First-principles data

When orthorhombic FeSe2 is calculated with DFT (r2SCAN), the lowest optical phonon frequency at Γ (imaginary shown as negative) is 152.4 1/cm.
When orthorhombic Zr-Cd-Ga compound Zr2Cd3Ga (space group Fmmm, No. 69) is calculated with MACE-MPA-0 (machine-learned potential), the lowest optical phonon frequency at Γ (imaginary shown as negative) is -28.92 1/cm.
We ran DFT (PBEsol) on hexagonal YGaCO (space group P6_3mc, No. 186) and found that its lowest optical phonon frequency at Γ (imaginary shown as negative) is 81.19 1/cm, its average electronic part of the relative permittivity is 7.864, its strong-absorption edge at α = 10 × 10⁴ cm⁻¹ is 2.846 eV, its reflectivity R(λ = 589 nm) is 27.78 %, its RI at 589 nm is 3.229 and its absorption index k at 589 nm is 0.000.
When orthorhombic Nb2Co2GeTi (space group Pmc2_1, No. 26) is calculated with MACE-MPA-0 (machine-learned potential), the lowest optical phonon frequency at Γ (imaginary shown as negative) is 57.08 1/cm.
We ran MACE-MPA-0 (machine-learned potential) on rhombohedral InGa2B2Bi5 (space group R3m, No. 160) and found that its lowest optical phonon frequency at Γ (imaginary shown as negative) is 17.97 1/cm.
When monoclinic Ta-W compound Ta5W2 (space group C2/m, No. 12) is calculated with hybrid DFT (HSE06), the lowest optical phonon frequency at Γ (imaginary shown as negative) is 99.87 1/cm.
When orthorhombic ordered Hf3Al0.5Ga0.5N (space group Amm2, No. 38) is calculated with SevenNet-0 (machine-learned potential), the lowest optical phonon frequency at Γ (imaginary shown as negative) is 53.38 1/cm.
We ran DFT (PBEsol) on tetragonal La-Y compound LaY4 (space group I4/m, No. 87) and found that its lowest optical phonon frequency at Γ (imaginary shown as negative) is 72.19 1/cm.
We ran PET-OMat-S (machine-learned potential) on Nb5Cu2 (space group I4/mmm) and found that its lowest optical phonon frequency at Γ (imaginary shown as negative) is 51.74 1/cm.
We ran DFT (PBEsol) on trigonal sodium aluminum sulfide (NaAlS2) (space group P-3m1, No. 164) and found that its lowest optical phonon frequency at Γ (imaginary shown as negative) is 135.7 1/cm.
We ran rVV10 on C28H14I2N4 (space group P-1) and found that its lowest optical phonon frequency at Γ (imaginary shown as negative) is 42.10 1/cm.
We ran PET-OMat-S (machine-learned potential) on Ta4Nb4Mo (space group I4/mmm) and found that its lowest optical phonon frequency at Γ (imaginary shown as negative) is 87.45 1/cm.
When triclinic barium bismuth sulfide (BaBiS3) (space group P-1, No. 2) is calculated with MACE-MPA-0 (machine-learned potential), the lowest optical phonon frequency at Γ (imaginary shown as negative) is -108.1 1/cm.
We ran DFT (PBEsol) on tetragonal Ga-Cu-Ag compound GaCu2Ag (space group P4/mmm, No. 123) and found that its lowest optical phonon frequency at Γ (imaginary shown as negative) is 48.11 1/cm.
We ran SevenNet-0 (machine-learned potential) on monoclinic Y5Si2O12 (space group C2/m, No. 12) and found that its lowest optical phonon frequency at Γ (imaginary shown as negative) is 114.3 1/cm.
When rhombohedral ordered Cd0.5Zn0.5Te (space group R3m, No. 160) (-3% biaxial strain in the (0001) plane) is calculated with PET-OMat-S (machine-learned potential), the lowest optical phonon frequency at Γ (imaginary shown as negative) is 35.56 1/cm.